Computed values

Within r2SCAN+rVV10, a wurtzite-phase Zn₀.₆₇Mg₀.₃₃O (0001) layer between two grounded N-terminated VN (111) contacts (8-cation-layer monodomain film, minority cations ordered in zigzag chains, sharp interfaces, NaCl-type VN electrodes strained to the film lattice, layer index increasing in the direction of the polarization) (remark: not checked against measurements; an electrode reconstructed) is found to have a local density of states at the Fermi energy in cation plane 7 of 0.0013 per eV per cation and a local density of states at the Fermi energy in cation plane 8 of 0.015 per eV per cation.

Within r2SCAN+rVV10, a shorted FeCAP made of (001)-oriented Pca21 Hf₀.₅Zr₀.₅O₂ and (111)-oriented, titanium-terminated TiN electrodes (8 cation planes thick, ordered alloy, rock-salt TiN strained to fit the film, abrupt single-domain model, polarization counted from cubic fluorite, polarized from bottom to top, with one O vacancy between cation planes 2 and 3 from the bottom, on a site that is fourfold in the bulk, one per 79 Å², neutral cell, planes counted from the interface that the polarization points away from) (remark: not checked against measurements; the film became distorted at an interface) is found to have a local density of states at the Fermi energy in cation plane 7 of 0.061 per eV per cation and a local density of states at the Fermi energy in cation plane 8 of 0.33 per eV per cation.

a shorted capacitor of tetragonal (P4mm) KNbO3 (001) between VN(001) electrodes (17 cation planes thick, ending in KO, rock-salt VN strained to fit the film, started as one domain, polarity named as it started, planes counted from the interface that the polarization points away from) was studied in r2SCAN+rVV10 (remark: not checked against measurements; the film split into two opposed domains, so its polarization and field are only means), where its local density of states at the Fermi energy in cation plane 7 equals 0.0091 per eV per cation, its local density of states at the Fermi energy in cation plane 8 equals 0.84 per eV per cation, its local density of states at the Fermi energy in cation plane 9 equals 0.013 per eV per cation, its local density of states at the Fermi energy in cation plane 10 equals 1.0 per eV per cation, its local density of states at the Fermi energy in cation plane 11 equals 0.012 per eV per cation and its local density of states at the Fermi energy in cation plane 12 equals 0.80 per eV per cation.

a NiAl(001)/PbZr₀.₅Ti₀.₅O₃(001)/NiAl(001) capacitor (P4mm film, Ni-terminated electrodes) under short-circuit boundary conditions (17 cation planes thick, ending in (Zr,Ti)O2, ordered alloy, CsCl-type NiAl strained to fit the film, abrupt single-domain model, planes counted from the interface that the polarization points away from) was studied in r2SCAN+rVV10 (remark: not checked against measurements), where its local density of states at the Fermi energy in cation plane 7 equals 2.2e-06 per eV per cation, its local density of states at the Fermi energy in cation plane 8 equals 5.2e-07 per eV per cation, its local density of states at the Fermi energy in cation plane 9 equals 7.5e-07 per eV per cation, its local density of states at the Fermi energy in cation plane 10 equals 1.3e-06 per eV per cation, its local density of states at the Fermi energy in cation plane 11 equals 1.6e-05 per eV per cation and its local density of states at the Fermi energy in cation plane 12 equals 3e-05 per eV per cation.

Within r2SCAN+rVV10, a wurtzite Al₀.₆₇Sc₀.₃₃N(0001) thin-film capacitor with its top and bottom Mo(110) electrodes shorted together (8 cation planes thick, ordered alloy with zigzag chains of the rarer cation, bcc Mo strained to fit the film, abrupt single-domain model, polarized from bottom to top, with one N vacancy in the outermost layer at the bottom interface, one per 83 Å², neutral cell, planes counted from the interface that the polarization points away from) (remark: not checked against measurements) is found to have a local density of states at the Fermi energy in cation plane 7 of 0.012 per eV per cation and a local density of states at the Fermi energy in cation plane 8 of 0.058 per eV per cation.

a wurtzite ZnO(0001) thin-film capacitor with its top and bottom W(110) electrodes shorted together (8 cation planes thick, bcc W strained to fit the film, single domain, planes counted from the interface that the polarization points away from) was studied in r2SCAN+rVV10 (remark: not checked against measurements; an interface reacted), where its local density of states at the Fermi energy in cation plane 7 equals 0.012 per eV per cation and its local density of states at the Fermi energy in cation plane 8 equals 0.071 per eV per cation.

an orthorhombic (Pca2_1) ZrO₂(111) ferroelectric capacitor with Ru(0001) electrodes at zero bias (10 cation planes thick, hcp Ru strained to fit the film, abrupt single-domain model, polarization counted from cubic fluorite, planes counted from the interface that the polarization points away from) was studied in r2SCAN+rVV10 (remark: not checked against measurements), where its local density of states at the Fermi energy in cation plane 7 equals 1.5e-05 per eV per cation, its local density of states at the Fermi energy in cation plane 8 equals 0.00031 per eV per cation, its local density of states at the Fermi energy in cation plane 9 equals 0.0054 per eV per cation and its local density of states at the Fermi energy in cation plane 10 equals 0.11 per eV per cation.

Within r2SCAN+rVV10, an orthorhombic (Pca2_1) Hf₀.₅Zr₀.₅O₂(001) ferroelectric capacitor with Cr(110) electrodes at zero bias (8 cation planes thick, ordered alloy, bcc Cr strained to fit the film, abrupt single-domain model, polarization counted from cubic fluorite, polarized from bottom to top, with one O moved from the film's outermost layer into the electrode at the bottom interface, one per 79 Å², neutral cell, planes counted from the interface that the polarization points away from) (remark: not checked against measurements; the electrode is strained by up to 5.4%) is found to have a local density of states at the Fermi energy in cation plane 7 of 0.0074 per eV per cation and a local density of states at the Fermi energy in cation plane 8 of 0.17 per eV per cation.

a shorted capacitor of wurtzite Zn0.67Mg0.33O (0001) between Pd(111) electrodes (8 cation planes thick, ordered alloy with zigzag chains of the rarer cation, fcc Pd strained to fit the film, abrupt single-domain model, planes counted from the interface that the polarization points away from) was studied in r2SCAN+rVV10 (remark: not checked against measurements), where its local density of states at the Fermi energy in cation plane 7 equals 0.0082 per eV per cation and its local density of states at the Fermi energy in cation plane 8 equals 0.033 per eV per cation.

Within r2SCAN+rVV10, the bottom Mo(110) / wurtzite Al₀.₆₇Sc₀.₃₃N (0001) / top Al(111) capacitor at short circuit (8 cation planes thick, ordered alloy with zigzag chains of the rarer cation, bcc Mo and fcc Al strained to fit the film, abrupt single-domain model, polarized away from the top interface, planes counted from the interface that the polarization points away from) (remark: not checked against measurements; an electrode reconstructed) is found to have a local density of states at the Fermi energy in cation plane 7 of 0.011 per eV per cation and a local density of states at the Fermi energy in cation plane 8 of 0.053 per eV per cation.